DFT results

Task: estimate the r2SCAN ΔSCF on r2SCAN+rVV10 geometries result for an F atom (bonded to Ga of the surface) of reacted MoF6 (split into F4Mo (on Ga and O) and 2 × F (on Ga)) on clean β-Ga2O3(010) slab (coverage 0.73 per nm²) (remark: its lab check passed, but had no case like this; the surface is metastable, as it has a lower form; other products may be lower).
Answer: F 1s core-level binding energy (CLBE, from the surface's pre-adsorption vacuum level, aligned to one measured peak) 689.51 eV

Task: estimate the HSE06 ΔSCF on r2SCAN+rVV10 geometries result for an O atom (bonded to C, and to Ti of the surface; one of 2 alike) of intact adsorbed Mo(CO)6 on bare anatase TiO2(101) (coverage 0.86 per nm²) (remark: its lab check passed, but had no case like this).
Answer: O 1s core-level binding energy (CLBE, from the surface's pre-adsorption vacuum level, aligned to one measured peak) 539.50 eV and oxygen 1s core-electron binding energy shift (ΔCEBE) from the same level in the substrate 3.86 eV

Task: estimate the HSE06 on r2SCAN geometries result for an In atom (bonded to 5 O and 1 H; to 6 O without the defect; 2.08 Å from the defect) at an O vacancy holding one H (charge +1; as H on metal; the missing O was bonded to 4 In; nearest metals In at 2.1 Å, In at 2.2 Å, In at 2.3 Å, In at 2.8 Å and In at 3.8 Å) in amorphous oxide with a metal composition of In:Ga:Zn = 4:1:1 (remark: such values missed their lab check, which had only other elements; a learned potential made the glass).
Answer: quadrupole coupling constant C_Q of ¹¹⁵In 263 MHz

Q: What does DFT-r2SCAN give for a Cr dopant on a Zn site in wurtzite zinc monoxide (in its lowest form at each charge) (remark: not checked against measurements)?
A: The charge-state +1 relaxation volume, Fermi level pinned to the valence band edge is 2.3 Å3, the relaxation volume (charge state +1, electron reservoir at the CBM) is 4.0 Å3, the dΔE_f/dε for (001) in-plane biaxial strain (positive in tension), q = +1, ε_F = 0 at the VBM is -74 meV/%, the strain derivative of the defect formation energy for uniaxial stress along [100] (tensile strain positive), charge state +1, E_F at the VBM, minimum over defect orientations is -47 meV/% and the maximum strain derivative of the defect formation energy over orientations, uniaxial tension along [100], charge state +1, Fermi level at the VBM is -6 meV/%.

Q: What does r2SCAN+rVV10 give for a shorted capacitor of tetragonal (P42/nmc) Hf0.5Zr0.5O2 (100) between RuAl(110) electrodes (8 cation planes thick, ordered alloy, clamped to the polar phase's lattice, pseudocubic indices, fourfold axis in the plane along the polar phase's long axis, CsCl-type RuAl strained to fit the film, abrupt single-domain model) (remark: not checked against measurements)?
A: The lower principal epitaxial strain of the electrode on the film (tensile positive) is 1.6 % and the maximum principal strain of the electrode matched to the film (tensile positive) is 3.4 %.

Q: What does ωB97M-V/C-PCM//B3LYP-D4 give for aqueous etching of the Si-Si bond of an edge SiF2-Si on a ten-atom silicon cage capped with H (a cluster model of a (100) silicon face) by neutral HF with H3O⁺ (3 further explicit waters, etchant at 1 mol/L, its parts already together, associative path) (remark: this method missed its lab check; the change with temperature is unreliable; B3LYP-D4 and ωB97M-V disagree, so the saddle may be misplaced)?
A: The decadic logarithm of the Eyring–Polanyi rate per bond in s⁻¹ at 80 °C with the pre-formed etchant complex at 1 mol dm⁻³ is -7.6.

Q: What does DFT-HSE06 give for interstitial hydrogen in amorphous indium magnesium oxide (In:Mg = 5:1) (Fermi level at the conduction band minimum, against ½H2) (remark: a learned potential made the glass; the activation energy is too high, to judge by measurements on In-Ga-Zn oxides)?
A: The standard deviation over samples of the lowest formation energy plus long-range migration barrier, charge +1 is 0.16 eV.

Task: estimate the r2SCAN-D4/SMD//B3LYP-D4 result for the aqueous Ga(OH)2(H2O)-SbH2 + HF reaction (Ga–Sb cleavage, GaSb cluster model) (3 further explicit waters, etchant at 1 mol/L, a path on which the metal first binds the new group) (remark: this method missed its lab check; includes the metal's uptake of water; the metal may hold too few waters).
Answer: Gibbs energy of the second intermediate relative to the separated reactants (with the bond broken and a new group other than water on the metal, 25 °C) 47.1 kJ/mol and ΔG(separated reactants → H-transfer TS3) at 25 °C 53.0 kJ/mol

Q: What does r2SCAN+rVV10 give for the band of the Ru-O stretch of O bonded to three Ru and Ti (the lower in wavenumber of 2 such; 2 modes per cell) at the reacting site after the step Ti(NMe2)4 → Ti(NMe2)3* + NMe2* on Ru(0001), with a quarter layer of O in hcp hollows (2×2) (1.0 nm² cell) (remark: such values missed their lab check in r2SCAN+rVV10; the product may have lower forms)?
A: The mean harmonic wavenumber weighted by IR intensity is 430 cm⁻¹ and the harmonic frequency of the deuterated isotopologue (D replacing H) is 408 cm⁻¹.

Task: estimate the DD-PBE0 on HSE06 geometries result for a complex of a Ca dopant on an Al site and a Ca dopant on an Al site in 2H-aluminium nitride (charge -1, spin 1/2, about Cs symmetry, nucleus: Al with 4 N at 1.87 to 1.90 Å, 4.5 Å from the atom with the most spin, mean of 2 alike) (remark: the sign means little, as η is near 1).
Answer: ²⁷Al quadrupolar coupling constant -2.37 MHz

Q: What does DFT-HSE06 give for a complex of a C dopant on a N site and a C dopant on a N site in zinc-blende boron nitride (in its lowest form at each charge) (remark: not checked against measurements)?
A: The (+1/0) charge transition level above the VBM is 0.06 eV, the dε(+1/0)/dP, referenced to the VBM is -7 meV/GPa and the pressure coefficient of the (+1/0) transition level relative to the conduction band, as depth below the CBM is 10 meV/GPa.

Task: estimate the DFT-HSE06 result for an O vacancy with added NH near the interface of orthorhombic HfO2(100) on amorphous SiO2 (0.3 Å into the orthorhombic HfO2 from interface 1) (remark: one site in one model; a metastable level; this method missed its lab check).
Answer: (+1/0) charge transition level above the VBM of orthorhombic HfO2 1.14 eV

Task: estimate the HSE06 on r2SCAN+rVV10 geometries result for vacancy-compensated La-doped Pca2₁ ZrO2, La on 12.5% of cation sites and vacancies on 3.12% of O sites (clamped to the polar phase's (111) plane at 0% biaxial strain, in its own lowest orientation, one quasi-random Zr28La4O62 cell) (remark: not checked against measurements; the polar phase is strongly distorted; the best-oriented polar phase is strongly distorted).
Answer: highest occupied level relative to that of the polar Pca2_1 film, aligned at the anions 0.00 eV and ΔE_C relative to the polar Pca21 film (aligned at the anions) 0.00 eV

Q: What does optB88-vdW on rev-vdW-DF2 geometries give for an ordered monolayer of the thiol C10H5F17S (R-SH → RS* + ½ H2, R = 1H,1H,2H,2H-perfluorodecyl) on Ir(111) (clean surface) (2.62 molecules per nm², 1 per cell) (remark: this kind of calculation missed its lab check; such changes were mostly too negative; noisy by about 0.05 eV)?
A: The work function shift ΔΦ on coating is -0.55 eV.

Q: What does DFT-PBEsol give for a coherent, periodic multilayer of rock-salt-type MgO and ZnO with layers parallel to (111) (3 and 1 cation planes in turn, stress-free, space group R-3m, pseudocubic axes a ≤ b ≤ c, single domain at 0 K and fixed strain) (remark: not checked against measurements; r2SCAN+rVV10 misses the rise in permittivity seen in real (Be,Mg)O films)?
A: The mean zero-frequency dielectric permittivity ε(0) is 13.1, the zero-frequency relative permittivity along the layer normal is 12.0, the static ε_r (E ∥ a) is 13.1, the static dielectric tensor component ε_bb is 13.1 and the c-axis static dielectric constant is 13.1.

Task: estimate the RPBE//rev-vdW-DF2 result for the Si3H8* → SiH3SiH2SiH2* + H* elementary reaction on Si-terminated IrSi ((011) facet, axes b < a < c) with an F precoverage of 5.1 per nm² (1.57 nm² cell).
Answer: reverse barrier referenced to the products adsorbed separately 1.55 eV